{"compound": "trigonal ordered In0.375Ga0.625Se0.625S0.375", "space_group": "#156", "system": "+0.75% biaxial strain in the (0001) plane", "method": "MGGAC", "calculated band gap [eV]": 1.80}
{"compound": "monoclinic Sc4InGaN6", "space_group": "#12", "method": "HSE06", "calculated band gap [eV]": 2.16}
{"compound": "tetragonal NaBeAs", "space_group": "#129", "method": "HSE06", "calculated band gap [eV]": 1.97}
{"compound": "Mg2PbS3", "space_group": "P-3m1", "method": "HISS", "calculated band gap [eV]": 2.05}